Computed values

We ran DFT (r2SCAN) on Y$_3$Al$_4$ in Immm, no. 71 and found that its shear modulus of elasticity is 52 GPa and its Young's modulus E is 124 GPa.
When pyrite-type PtSb$_2$ is calculated with DFT (r2SCAN), the magnetic moment per atom is 0.00 μ_B/atom.